Simulation summary

r2SCAN meta-GGA gives rhombohedral Dy₆MoO₁₂ [R3̄, no. 148] a crystallographic density D_x of 8.23 g cm⁻³ and a formation energy with respect to competing phases of -1 meV/atom. r2SCAN+rVV10 gives AgHg2GaTe4 [I-42m] a crystallographic density D_x of 6.96 g cm⁻³, a formation energy with respect to competing phases of 2 meV/atom and a cohesive energy per atom of 2.42 eV per atom. r2SCAN meta-GGA predicts that Mg2HfO4 [C2/m] has a crystallographic density D_x of 5.42 g cm⁻³, a formation energy with respect to competing phases of 90 meV/atom and a cohesive energy per atom of 6.26 eV per atom. r2SCAN meta-GGA predicts that BaLaCuSe3 [Pnma] has a crystallographic density D_x of 5.67 g cm⁻³, a formation energy with respect to competing phases of -50 meV/atom and a cohesive energy per atom of 4.78 eV per atom. OFR2 gives gamma′-TaCo₃ a crystallographic density D_x of 12.84 g cm⁻³ and a DOS at E_F of 0.67 per eV per atom. In the lab, TaCo3 (Pm-3m) shows a density of 12.25 g/cm³ (α, Cu3Au type, X-ray density, metastable phase, X-ray diffraction). r2SCAN meta-GGA gives orthorhombic Ca₃Pd₃Al [Cmcm, no. 63] a crystallographic density D_x of 4.96 g cm⁻³, a formation energy with respect to competing phases of 16 meV/atom, a cohesive energy per atom of 3.90 eV per atom and a DOS at E_F of 0.45 per eV per atom. r2SCAN+rVV10 gives Y2Zn3 [Immm] a crystallographic density D_x of 5.98 g cm⁻³, a formation energy with respect to competing phases of 76 meV/atom, a cohesive energy per atom of 3.10 eV per atom and a DOS at E_F of 0.78 per eV per atom. r2SCAN meta-GGA predicts that tetragonal Mn₂CoB₂ [P4/mbm, no. 127] has a crystallographic density D_x of 6.96 g cm⁻³, a formation energy with respect to competing phases of 8 meV/atom, a cohesive energy per atom of 5.10 eV per atom and a DOS at E_F of 0.34 per eV per atom.